Calculated properties

Formula  Space group  System  Functional  Computed electronic band gap [eV]
BaYTe2  R-3m  -  hybrid DFT (HSE06)  0.0
La2ScCu  P4mm  cell parameters taken from La2ScAg  hybrid DFT (HSE06)  0.0